DFT results

crystal & space group & system & theory & remark & result \\
\hline
Fr2MgS2 & Ibam & Sb substituting for S, 1 in 12 & DD-r²SCANH & - & calculated E$_{gap}$ (HOMO-LUMO) 2.254 eV; cell spin magnetic moment 1 μ_B; largest single-site spin moment (m$_{max}$) 0.492 μ_B \\
ordered Cd$_{4.5}$Zn$_{6.5}$AlO$_{12}$ & Cm & closely spaced impurity pair & DFT-PBEsol & - & calculated E$_{gap}$ (HOMO-LUMO) 0.000 eV \\
BaCuO$_7$P$_2$ & P$\bar{1}$ & - & HSE12 & - & calculated E$_{gap}$ (HOMO-LUMO) 4.995 eV; largest single-site spin moment (m$_{max}$) 0.824 μ_B \\
Si$_5$Sn & P1 & neutral Si-site vacancy (site 6 of 10), 36-atom supercell & DFT-r2SCAN & - & calculated E$_{gap}$ (HOMO-LUMO) 0.000 eV \\
ordered ZnS$_{0.125}$Te$_{0.875}$ & R3m & neutral Zn-site vacancy (site 5 of 8), 48-atom supercell & DFT-r2SCAN & - & calculated E$_{gap}$ (HOMO-LUMO) 0.000 eV \\
As$_3$In$_6$PSb$_2$ & P$\bar{4}$m2 & neutral As antisite on the Sb site, 24-atom supercell & DFT-PBEsol & - & calculated E$_{gap}$ (HOMO-LUMO) 0.000 eV \\
AlAs$_2$Ga$_2$P & P3m1 & Si substituting for Al (next to 1 As and 3 P), 1 in every 8 substituted & DFT-r2SCAN & - & calculated E$_{gap}$ (HOMO-LUMO) 0.000 eV \\
ordered Ga$_{1.5}$Al$_{1.5}$NP$_2$ & Pm & neutral Al-site vacancy (site 1 of 3), 24-atom supercell & HSE12s & doubtful: the moment doesn't fit the electron count, so bands are partly filled on this k-mesh & calculated E$_{gap}$ (HOMO-LUMO) 0.000 eV; cell spin magnetic moment 1.998 μ_B; largest single-site spin moment (m$_{max}$) 0.344 μ_B \\
ordered In$_{0.4}$Ga$_{0.6}$P$_{0.6}$Sb$_{0.4}$ & Cm & neutral P antisite on the Sb site (next to 3 Ga and 1 In), 30-atom supercell & DFT-HSE06 & - & calculated E$_{gap}$ (HOMO-LUMO) 0.154 eV \\
Ag$_2$Se$_8$Sn$_3$ & C2/m & Al substituting for Sn (site 2 of 2), 1 in every 6 substituted & DFT-PBEsol & - & calculated E$_{gap}$ (HOMO-LUMO) 0.000 eV \\
As$_4$In$_7$P$_3$ & R3m & neutral P-site vacancy (site 1 of 3), 42-atom supercell & DFT-PBEsol & - & calculated E$_{gap}$ (HOMO-LUMO) 0.000 eV \\
B$_4$O$_7$Sr & Pmn2$_1$ & N substituting for O (site 3 of 4), 1 in every 28 substituted & DD-r²SCANH & - & calculated E$_{gap}$ (HOMO-LUMO) 5.350 eV; cell spin magnetic moment 1 μ_B; largest single-site spin moment (m$_{max}$) 0.532 μ_B \\